DFT results

formula	space group	theory	result
PuB2O6	C2	r²SCAN+rVV10	Vzz at the B nucleus 2.52 ×10²¹ V/m²; EFG asymmetry (B) 0.46; magnitude of CQ(B) 2.47 MHz; highest pure quadrupole resonance frequency of boron 1.28 MHz
TaMoO5	C2/c	r²SCAN+U	mean net atomic charge of Ta from Bader analysis 3.06 e; mean net atomic charge of Mo from Bader analysis 2.74 e; mean net atomic charge of O from Bader analysis -1.16 e
C₁₃H₁₅ClN₂O₆	P2₁	r²SCAN+rVV10	enthalpy of formation -0.3 eV per atom
Pd3Cu3Ag	P63/m	r2SCAN	avg. Bader vol. (Pd) 15.6 Å^3; avg. Bader vol. (Cu) 11.6 Å^3; avg. Bader vol. (Ag) 15.5 Å^3